PBEsol predicts that Al₃Rh₂Ti (space group P4/mmm, no. 123) (-0.75% biaxial strain in the (001) plane) has a softest optical mode frequency at q = 0 (negative if unstable) of 117.1 cm-1.
PBEsol predicts that Al₂InN₃ (space group Imm2, no. 44) has a theoretical minimum vertical band gap of 1.790 eV.